Simulation summary

HSE gives substitutional Bi on the Se site in orthorhombic GeSe (remark: a charge may not be stable; a further charge may be stable; not checked against measurements) a highest stable charge of 1 e.
HSE predicts that Co in an interstitial position in Al7BN8 (Cm) (alloy with ordered site occupancies) (remark: a lower state may be missing; a charge may not be stable; this method missed its lab check) has a highest stable charge of 3 e.
r2SCAN+rVV10 with HSE06 band edges gives substitutional Re on the Ga site in GaAlSb2 (gallium aluminum antimonide) (P-4m2) (alloy with ordered site occupancies) a highest stable charge of 1 e and a lowest stable charge of 0.00 e.
r2SCAN+rVV10 with HSE06 band edges gives substitutional Br on the Sb site in cubic AlSb (remark: a further charge may be stable) a highest stable charge of 2 e and a lowest stable charge of 0.00 e.
r2SCAN with HSE06 band edges gives substitutional Co on the Zr site in HfZrO4 (hafnium zirconium oxide) (P-1) (alloy with ordered site occupancies) (remark: this method missed its lab check) a highest stable charge of 1 e.
r2SCAN+rVV10 with HSE06 band edges predicts that Ag in an interstitial position in gamma-InSe (remark: a lower state may be missing) has a highest stable charge of 1 e and a lowest stable charge of 0.00 e.